compound & symmetry & lab value & method & result \\
\hline
Cr6Rh5Ir & Immm & - & r2SCAN & maximum sphere-projected spin moment 2.88 μ_B \\
Ba3Fe2O5Te & P4/mmm & - & r2SCAN & maximum sphere-projected spin moment 3.58 μ_B \\
KVHSe2O7 & P21/m & - & r2SCAN+U & maximum sphere-projected spin moment 0.72 μ_B \\
Y$_4$CoAu intermetallic & #2 & - & r2SCAN & maximum sphere-projected spin moment 1.14 μ_B \\
LiBi$_2$MnO$_6$ (lithium bismuth manganese oxide) & #146 & - & r2SCAN+U & maximum sphere-projected spin moment 2.53 μ_B \\
Hf$_6$Zr$_2$Fe intermetallic & #189 & - & r2SCAN & maximum sphere-projected spin moment 1.13 μ_B \\
Gd$_2$Mg$_3$Ni$_2$ intermetallic & #65 & - & r2SCAN & maximum sphere-projected spin moment 7.09 μ_B \\
Rb3Co2F9 & C2 & - & r2SCAN+U & maximum sphere-projected spin moment 3.04 μ_B; mean spin splitting ⟨ΔE$_s$⟩ of the filled bands (topmost 1 eV) 0.026 eV; avg. spin splitting (CBM to CBM + 1 eV) 0.019 eV; energy of the most stable non-altermagnetic spin configuration with respect to the most stable altermagnetic one 0.1 meV per magnetic atom \\
GdYBr3 & C2/m & - & r2SCAN+rVV10 & maximum sphere-projected spin moment 7.11 μ_B \\
La2VRh3As4 & P-4m2 & - & r2SCAN & maximum sphere-projected spin moment 2.10 μ_B \\
PuOs$_3$B$_2$ (plutonium osmium boride) & #191 & - & r2SCAN & maximum sphere-projected spin moment 4.52 μ_B \\
CaReBr6 & R-3 & - & r2SCAN+rVV10 & maximum sphere-projected spin moment 1.93 μ_B \\
ThMn$_2$Si$_2$ (thorium manganese silicide) & #139 & ordered moment 1.75 μB (tetragonal, for Mn) & r2SCAN & maximum sphere-projected spin moment 3.36 μ_B \\
Ni(C$_2$H$_8$N$_2$)(C$_2$O$_4$) & #12 & - & r2SCAN+rVV10 & maximum sphere-projected spin moment 1.64 μ_B \\
U$_2$Co$_3$Ge (uranium cobalt germanide) & #194 & - & r2SCAN & maximum sphere-projected spin moment 1.01 μ_B; energy of the most stable non-altermagnetic spin configuration with respect to the most stable altermagnetic one -8.0 meV per magnetic atom \\
Ti4Cu3Zn2 & C2/m & - & r2SCAN & maximum sphere-projected spin moment 0.74 μ_B \\